DFT results

r²SCAN gives calcium selenite (CaSeO3) [P21/c] a theoretical density of 3.92 g/cm³, a ΔE vs. competing phases of -84 meV per atom and an E_coh per atom of 4.66 eV per atom.

r²SCAN predicts that Ca2Ir2Si [Immm] has a net spin moment of 0.00 μB per atom.

r²SCAN+U predicts that NaOsMoO6 [P3] has a net spin moment of 0.00 μB per atom.

r²SCAN predicts that Ba2Pt3Cd14 [R-3m] has a net spin moment of 0.00 μB per atom.

r²SCAN+rVV10 gives CsCuScSe3 [Cmcm] a theoretical density of 5.03 g/cm³, a ΔE vs. competing phases of 12 meV per atom, an E_coh per atom of 4.19 eV per atom and a DOS at the Fermi level of 0.69 per eV per atom.

r²SCAN+rVV10 predicts that plattnerite (lead dioxide) has a formation energy from the elements of -1.02 eV per atom. When it is measured, the formation enthalpy is -277 kJ/mol (tetragonal).

r²SCAN+rVV10 predicts that Rb2Ac2SeS3 [Pm] has a formation energy from the elements of -2.16 eV per atom.

r²SCAN+U predicts that SmMoO3 [Pnma] has a formation energy from the elements of -2.94 eV per atom.

r²SCAN+rVV10 predicts that La3YTe6 [R-3c] has a cell volume per atom of 33.3 Å^3/atom.

PBE against the same mixture gives Tl2PbCdSe4 [C2] (compare: mixture) a formation energy from competing phases (GGA-PBE) of 71 meV per atom.

PBE predicts that CaPtSi [P213] has a theoretical E_g of 0.00 eV.

PBE gives Hf3GeB4 [P-6m2] a bulk elastic modulus of 195 GPa.

HSE06 predicts that CsAlAsBr7 [P3m1] has a theoretical E_g of 3.32 eV.

r²SCAN+U gives K3VBr5 [P63/mcm] a cell volume per atom of 30.4 Å^3/atom.

r²SCAN predicts that W6Co16Si7 [Fm-3m] has a DOS at the Fermi level of 0.77 per eV per atom.

PBE predicts that K3BiS4 [I-43m] has a cell volume per atom of 30.8 Å^3/atom.

r²SCAN+U predicts that Li5CoCl8 [Immm] has a formation energy from the elements of -1.66 eV per atom.

r²SCAN+rVV10 predicts that EuBrCl [Pnma] has a formation energy from the elements of -2.62 eV per atom.

PBE gives Cs2Cu3Te2F [R-3m] a formation energy from the elements of -0.81 eV per atom.

r²SCAN predicts that NaCaC2N [Pm] has a net spin moment of 0.00 μB per atom.

r²SCAN+U predicts that Na3NiO4 [Pmn21] has a cell volume per atom of 12.4 Å^3/atom.

r²SCAN+rVV10 predicts that CsMn4As3 [P4/mmm] has a max. atomic moment of 3.96 μ_B, a net magnetization of 0.00 T and a magnetic energy difference ΔE = E_other − E_FM (lowest-energy other order) of -393 meV per magnetic atom.

r²SCAN+rVV10 gives Pa2VO6 [C2/m] an average discharge voltage to a 0.05 V cutoff vs. Li metal of 0.36 V, a Li storage capacity down to 0.05 V of 528 mAh/g and a volumetric change when discharged against lithium to a 0.05 V cut-off of 85 %.

PBE gives V6GaSi [Pm-3] a max. atomic moment of 0.12 μ_B, a net magnetization of 0.12 T, a spin polarization ratio at the Fermi energy (absolute value) of 5 % and a magnetic energy difference ΔE = E_other − E_FM (lowest-energy other order) of 1 meV per magnetic atom.